{"compound": "vacant Si site near the interface between a pseudomorphic Si0.5Ge0.5 layer and its Si(001) substrate", "system": "3.4 Å into the Si from interface 1, at a site bonded to 4 Si", "method": "DFT-HSE06", "remark": "one site in one model; the defect moves or rebonds away from this site; this method missed its lab check; includes rebonding", "vertical level above valence band of Si0.5Ge0.5 (charge -1 to -2) [eV]": 0.65, "relaxation energy after the vertical transition (charge -1 to -2) [eV]": 0.31, "vertical level above valence band of Si0.5Ge0.5 (charge -2 to -1) [eV]": 0.19, "relaxation energy after the vertical transition (charge -2 to -1) [eV]": 0.15, "mass-weighted displacement ΔQ between the charge states (-1/-2) [amu^½ Å]": 3.6}
{"compound": "H_i near the SiO2/Si0.5Ge0.5(001) interface, Si0.5Ge0.5 coherently strained to Si", "system": "Si0.5Ge0.5 side of interface 1, 2.1 Å in, coordinated by 2 Si when charged +1 and by 1 Si when charged -1", "method": "DFT-HSE06", "remark": "one site in one model; a metastable level; includes a wider rearrangement of the stack; this method missed its lab check; includes rebonding", "vertical level above valence band of Si0.5Ge0.5 (charge +1 to 0) [eV]": 0.76, "relaxation energy after the vertical transition (charge +1 to 0) [eV]": 0.26, "mass-weighted displacement ΔQ between the charge states (+1/0) [amu^½ Å]": 6.9}